Calculated properties

1. Nb2IrPd (space group P4/mmm): DFT-PBEsol elastic stiffness constant C13 167.9 GPa, elastic stiffness constant C33 396.3 GPa, elastic stiffness constant C44 132.1 GPa, Poisson's ratio (Voigt–Reuss–Hill average) 0.312, polycrystalline longitudinal elastic wave velocity vl 5.430 km s⁻¹, transverse acoustic velocity vT in polycrystalline form 2.837 km s⁻¹
2. WPt4Cu3 (space group I4/mmm), (100) surface, 9.7 Å film: DFT (r2SCAN) average nearest-neighbor distance ⟨dNN⟩ 2.613 Å, film thickness (nucleus to nucleus) 7.969 Å, shortest interatomic distance d_min 2.556 Å
3. Cu2ZnAsS4 (space group I-42m), Te substituting for S, 1 in 16: TM (remark: doubtful: it includes the strain energy of another functional's geometry) energy of substitution 0.57 eV
4. TaNi6Ga (space group P-6m2, No. 187), neutral oxygen interstitial defect, cell size N_atoms = 24: DFT (r2SCAN) largest host-atom relaxation distance 0.319 Å
5. SnGe4C (space group I-4m2, No. 119), (100) slab, H-terminated 7.6 Å slab: hybrid DFT (HSE06) ionization potential 4.03 eV
6. InAuAs2 (space group C2/m): DFT-PBEsol bulk modulus B0 65 GPa
7. RaCoO6At (space group P312, No. 149): hybrid DFT (HSE06) calculated min. direct gap 2.915 eV
8. CaCu6O8 (space group Fm-3m), neutral H interstitial, 30-atom cell: DFT-PBEsol electronic density of states near the Fermi level (within about 0.4 eV) 0.444 states/eV per atom
9. FePt2Ni2 (space group R3m, No. 160): DFT (r2SCAN) calculated E_gap 0.00 eV
10. BaOsF6 (space group R-3m, No. 166): Hartree-Fock calculated electronic gap between occupied and empty levels 12.82 eV
11. SnPbHgO2Cl2 (space group Cm, No. 8): MS1 CBM effective mass 0.60 m0
12. NbPt2Pd6 (space group C2/m), (100) surface, 11.1 Å film: DFT (r2SCAN) γ_surf 1.78 J/m²
13. Ga3Al4P6As (space group Cm, No. 8), silicon replacing gallium (site 1 of 3), 1 out of 9: hybrid DFT (HSE06) (remark: doubtful: it includes the strain energy of another functional's geometry) energy of substitution 1.83 eV
14. Mg5Pt6Al (space group Immm, No. 71), iron replacing platinum (13-fold site), 1 out of 12: rev-vdW-DF2 electronic density of states near the Fermi level (within about 0.4 eV) 0.332 states/eV per atom, spin polarisation near the Fermi level -26.89 %, total spin magnetic moment of the cell 2.045 Bohr magnetons, largest local magnetic moment (spin contribution) 2.327 Bohr magnetons
15. Pd7Sn (space group Fm-3m): DFT-PBEsol electronic density of states near the Fermi level (within about 0.4 eV) 1.119 states/eV per atom
16. Y3Sc5C2N2S4 (space group Cm, No. 8): r2SCAN+D3(BJ) volume per atom 15.9 Å3/atom